With PBE, we obtain for Pd3Fe (Pmmn) a net magnetic moment of 1.0 μB per atom. In the lab, Pd3Fe (Cu3Au type, Pm-3m) shows a saturation moment per atom of 1 μB (approximate value).

Calculations on BeCr3Al9 (P6_3/mmc) with PBE yield a net magnetic moment of 0.0 μB per atom.

With PBE, we obtain for cubic Laves phase TiCo2 a net magnetic moment of 0.3 μB per atom.

With PBE, we obtain for CsFeS2 (Immm) (+1.5% uniaxial strain along [010]) (remark: doubtful: it relaxed to a cell whose proportions differ from the given one's by over 8%) a net magnetic moment of 0.0 μB per atom.